First-principles data

Q: What does rev-vdW-DF2 give for the band of the umbrella of CH3 bonded to O (2 modes per cell) at the reacting site after the step O-H* + SiPh(OMe)3 → O-SiPh(OMe)2* + MeOH on (101) surface of α-cristobalite SiO2 with 4.9 Q³ silanols/nm² (cell area 1.6 nm²) (remark: such values missed their lab check in r2SCAN+rVV10; the product may have lower forms)?
A: The intensity-weighted band center in the harmonic approximation is 1431 cm⁻¹.

Q: What does rev-vdW-DF2 give for the band of the wag of SiH2 bonded to Ge and Si (one mode per cell) at the reacting site after the step Si2H6(g) → Si2H5* + H* (at neighbouring atoms of two dimers in one row (bare Si and bare Ge)) on clean 2×1-reconstructed Si(001) surface (cell area 2.4 nm²) (remark: the product may have lower forms)?
A: The ν̃_harm is 648 cm⁻¹.